Calculated properties

r2SCAN + T-matrix gives Mg_{C} in zinc blende carborundum (charge state +1, 1 unpaired electron, off-center Mg, resembling a vacancy-interstitial pair) (remark: not checked against measurements; the defect's scattering is probably a little low; a charged defect's resonance can depend on the cell's size; leaves out scattering by the defect's spin or reorientation; rough, as its electronic state depends on the k-points) a lowest phonon scattering resonance frequency (sharp or broad) from phase-shift analysis of 3.2 THz.